First-principles data

Crystal	Symmetry	Case	Method	Defect formation energy [eV]
O₂I	P2₁/c	neutral Va(O) (site 4 of 4), O-rich case, periodic cell with 24 atoms	r2SCAN+D3(BJ)	1.21